DFT results

MACE-MPA-0+D3(BJ) (machine-learned potential) gives monoclinic PbSiCl6 (C2, No. 5) (uniaxial strain ∥ [100]: -1.2%) a strain energy Es of 0.148 meV/atom and a uniaxial tensile stress (negative in compression) of -0.141 GPa.
PBE gives rhombohedral HfZr2Nb2O10 (R-3m, No. 166) (+2% (0001) biaxial strain, out-of-plane dimension fixed) a strain energy Es of 13.20 meV/atom and a mean in-plane stress σ∥ (positive = tensile) of 9.697 GPa.
SevenNet-0 (machine-learned potential) predicts that trigonal Y2LuScO6 (P3m1, No. 156) ((0001) biaxial strain, ε = -0.75%) has a strain energy Es of 1.230 meV/atom and a mean in-plane stress σ∥ (positive = tensile) of -2.064 GPa.
EAM (force field) gives monoclinic AgPt3Au2 (C2, No. 5) ((001) biaxial strain, ε = +1.6%) a strain energy Es of 5.948 meV/atom and a mean in-plane stress σ∥ (positive = tensile) of 3.618 GPa.
PET-OMat-S (machine-learned potential) gives Hf2ZrTaO8 (Amm2) (-1.5% uniaxial strain along [010]) a strain energy Es of 1.704 meV/atom and a uniaxial tensile stress (negative in compression) of -3.296 GPa.
PET-OMat-S+D3(BJ) (machine-learned potential) gives pyrochlore bismuth ruthenate ((001) biaxial strain, ε = -0.5%) a strain energy Es of 0.540 meV/atom and a mean in-plane stress σ∥ (positive = tensile) of -1.426 GPa.
PET-OMAD-S+D3(BJ) (machine-learned potential) gives monoclinic Ge5SiP6 (Cm, No. 8) (uniaxial strain ∥ [100]: +1.2%) a strain energy Es of 0.395 meV/atom and a uniaxial tensile stress (negative in compression) of 0.578 GPa.
PBEsol predicts that Cr3PtN (Pm-3m) (+3.6% biaxial strain in the (111) plane) (remark: doubtful) has a strain energy Es of 42.50 meV/atom and a mean in-plane stress σ∥ (positive = tensile) of 16.37 GPa.
PBE predicts that monoclinic NiAuIn2 (P2/m, No. 10) ((100) biaxial strain, ε = +1.5%) (remark: doubtful) has a strain energy Es of 3.142 meV/atom.
PET-MAD-S 1.6+D3(BJ) (machine-learned potential) gives monoclinic Ge3SiO8 (C2, No. 5) (+1.6% (010) biaxial strain, out-of-plane dimension fixed) a strain energy Es of 1.105 meV/atom and a mean in-plane stress σ∥ (positive = tensile) of 0.779 GPa.
MACE-MPA-0 (machine-learned potential) gives monoclinic Ni2Cu3 (C2/m, No. 12) ((001) biaxial strain, ε = +1%) a strain energy Es of 1.424 meV/atom and a mean in-plane stress σ∥ (positive = tensile) of 1.945 GPa.
PBE predicts that Cd2SO (P4/mmm) (-0.5% biaxial strain in the (110) plane) has a strain energy Es of 0.485 meV/atom and a mean in-plane stress σ∥ (positive = tensile) of -0.894 GPa.
PET-OMAD-S (machine-learned potential) gives cubic Ba2ZrSnO6 (Fm-3m, No. 225) (uniaxial strain ∥ [111]: -0.75%) a strain energy Es of 0.545 meV/atom and a uniaxial tensile stress (negative in compression) of -1.634 GPa.
PBE gives zinc-blende cadmium telluride (uniaxial strain ∥ [001]: -1%) a strain energy Es of 0.225 meV/atom and a uniaxial tensile stress (negative in compression) of -0.192 GPa.
PET-OMat-S (machine-learned potential) predicts that WMoO6 (Pmm2) (+1.5% uniaxial strain along [100]) has a strain energy Es of 4.581 meV/atom and a uniaxial tensile stress (negative in compression) of 6.803 GPa.
rigid-ion Morse (force field) predicts that Zr2TiGeO8 (Cm) (+2% biaxial strain in the (100) plane) has a strain energy Es of 9.019 meV/atom and a mean in-plane stress σ∥ (positive = tensile) of 5.284 GPa.
PBEsol gives orthorhombic Ge2SnSe2Te (Imm2, No. 44) (+4.5% shear deformation between [001] and [100]) a strain energy Es of 7.947 meV/atom and a stress in shear of 2.388 GPa.
EAM (force field) gives trigonal PtCo2Ni (P3m1, No. 156) (-2.4% strain along [1-100], no Poisson relaxation) a strain energy Es of 5.842 meV/atom and a uniaxial tensile stress (negative in compression) of -6.734 GPa.
r2SCAN predicts that InGa3As2Sb2 (Amm2) (+4.5% biaxial strain in the (010) plane) has a strain energy Es of 36.98 meV/atom and a mean in-plane stress σ∥ (positive = tensile) of 4.627 GPa.
PET-OMat-S (machine-learned potential) predicts that GaInAsBi (P3m1) (-1% biaxial strain in the (11-20) plane) has a strain energy Es of 1.541 meV/atom and a mean in-plane stress σ∥ (positive = tensile) of -0.786 GPa.
MACE-MPA-0 (machine-learned potential) predicts that BaPdNiAs2 (I-4m2) (+1% biaxial strain in the (110) plane) has a strain energy Es of 0.929 meV/atom and a mean in-plane stress σ∥ (positive = tensile) of 0.683 GPa.
PBEsol predicts that monoclinic ZnP2O6 (zinc metaphosphate) (Cc, No. 9) (+2% (001) biaxial strain, out-of-plane dimension fixed) has a strain energy Es of 2.485 meV/atom and a mean in-plane stress σ∥ (positive = tensile) of 1.925 GPa.
LDA gives PtNi3Ge4 (Pmc21) (+4.5% uniaxial strain along [100], other dimensions held) (remark: doubtful) a strain energy Es of 17.41 meV/atom.
PET-MAD-S 1.6 (machine-learned potential) gives rhombohedral LiNO3 (lithium nitrate) (R-3c, No. 167) (uniaxial strain ∥ [11-20]: +0.75%) a strain energy Es of 0.172 meV/atom and a uniaxial tensile stress (negative in compression) of 0.727 GPa.